Calculated properties

Crystal & Symmetry & System & Functional & Remark & Result \\
\hline
alpha-PbO2-type SnO2 & - & C-on-O substitution & r2SCAN with HSE06 band edges & further charges may be stable & (0/-) CTL above the VBM 2.98 eV; (0/-) CTL below the CBM 0.15 eV \\
BaGaF5 & P212121 & interstitial H & hybrid DFT (HSE06) & - & (+/-) CTL above the VBM 6.23 eV; (+/-) CTL below the CBM 2.31 eV \\
B5 O12 Tm3 & No. 53 & Cl-on-O substitution, 4h site at (0, 0.24, 0.93) & hybrid DFT (HSE06) & 4f levels left out & (+/-) CTL above the VBM 5.92 eV; (+/-) CTL below the CBM 1.25 eV \\
Bi3 O7 Sb1 & No. 2 & Cr-on-Sb substitution, position 1a, x/a = 0, y/b = 0, z/c = 0 & r2SCAN with HSE06 band edges & - & (+/0) CTL above the VBM 0.82 eV; (+/0) CTL below the CBM 2.71 eV; (0/-) CTL above the VBM 1.39 eV; (0/-) CTL below the CBM 2.14 eV; (-/2-) CTL above the VBM 1.71 eV; (-/2-) CTL below the CBM 1.81 eV \\
orthorhombic LaInO3 & Pnma & F on O's site, site 4c at 0.46 0.25 0.61 & r2SCAN with HSE06 band edges & - & (+/0) CTL above the VBM 4.29 eV; (+/0) CTL below the CBM 0.01 eV \\
Ba2 N2 Zn1 & No. 139 & Zn-on-Ba antisite & hybrid DFT (HSE06) & - & (2+/0) CTL above the VBM 0.21 eV; (2+/0) CTL below the CBM 1.07 eV \\
monoclinic Ga2O3 & - & In-on-Ga substitution adjacent to a missing Ga atom & PBE0 & In_Ga–v_Ga can rearrange into a lower defect & (0/-) CTL above the VBM 1.56 eV; (-/2-) CTL above the VBM 2.51 eV \\
cubic ZnSe & - & Co-on-Zn substitution & r2SCAN with HSE06 band edges & further charges may be stable & (0/-) CTL above the VBM 2.21 eV; (0/-) CTL below the CBM 0.20 eV \\
monoclinic HfO2 & P21/c & C on O's site next to Mg on Hf's site & DFT (r2SCAN) & the host may rearrange around C_O–Mg_Hf(+4); C_O–Mg_Hf(+4) may not be converged & (4+/2+) CTL above the VBM 1.56 eV \\
Be1 Hg1 S2 & No. 122 & Cl-on-S substitution & r2SCAN with HSE06 band edges & further charges may be stable & (+/-) CTL above the VBM 2.30 eV; (+/-) CTL below the CBM 0.20 eV \\
Ag2 Al1 B1 S4 & No. 82 & Sr-on-Ag substitution, 2c site (0, 0.5, 0.25) & hybrid DFT (HSE06) & - & (+/-) CTL above the VBM 2.97 eV; (+/-) CTL below the CBM 0.25 eV \\
4H-SiC & - & O-on-C substitution adjacent to an O-on-C substitution & hybrid DFT (HSE06) & O_C–O_C(+4) may not be converged & (4+/2+) CTL above the VBM 0.63 eV; (4+/2+) CTL below the CBM 2.51 eV \\